Formula, Space group, lab value, Theory, Energy of formation [eV/atom]
Mn5SnCl12, "C2/m, #12", -, r2SCAN+U+rVV10, -1.53
fluorite-type cobalt disilicide, -, formation enthalpy -24.6 kcal/mol (298 K), r2SCAN, -0.40